First-principles data

NiSeO4 (nickel selenate) in Cmcm, orthorhombic
functional: r²SCAN+rVV10
effective hole mass m_h* along the direction of largest mass: 19.18 mₑ
splitting between the top two valence bands at the VBM: 0.37 eV
minimum energy separation to the next conduction band for states near the CBM: 0.41 eV
smallest energy separation to the next band among states near the valence band maximum: 0.25 eV

Ca3MgGe5O14 in P321, trigonal
functional: r²SCAN, of the electrons alone, at long wavelengths
index of refraction (n): 1.804
refractive index anisotropy (Δn): 0.016